HSE06 gives HfNiSi [F-43m] (at 8 GPa) a calculated minimum direct band gap of 1.542 eV.
GGA-PBEsol predicts that Cu [Fm-3m] has a cell parameter a of 3.568 Å, a ρ of 9.291 g/cm3, an average nearest-neighbor distance ⟨dNN⟩ of 2.523 Å, a d_min(Cu–first shell) of 2.523 Å and a longest center-to-vertex distance in the Cu coordination polyhedron of 2.523 Å. In experiments on it, a = 3.61 Å (cubic) and the density is 8.933 g/cm³ (polycrystal, drawn wire).
SCAN predicts that Ru3Rh [Pm-3m] has a calculated electronic band gap of 0.00 eV.
GGA-PBEsol predicts that hcp zinc (at 12 GPa) has a bulk modulus B0 of 138 GPa. Experimentally, Zn (hcp, P63/mmc) at ambient pressure has a bulk modulus of 59.8 GPa (isothermal).